First-principles data

Crystal  Symmetry  System  Theory  Result  expt.
Mg2CrMoO8 (magnesium chromium molybdenum oxide)  #38  -  PBE+U  volume per atom 13 Å^3/atom  -
ordered Hf0.25Ti0.75O2  #12  -  PBEsol  ΔEf -3.2 eV/atom  -
Ga2CS  #156  +2% biaxial strain parallel to (0001)  PBE  lowest zone-center optical phonon frequency (negative if imaginary) 98.80 cm-1  -
zinc blende Si0.5Ge0.5  -  external pressure of 3 GPa  HSE06@PBE  calculated VBM–CBM gap 1.0 eV  Si0.5Ge0.5 (alloy, amorphous): optical gap = 1.45 eV (film, hydrogenated a-Si,Ge:H, about 50 at.% Ge, glow discharge, Tauc plot)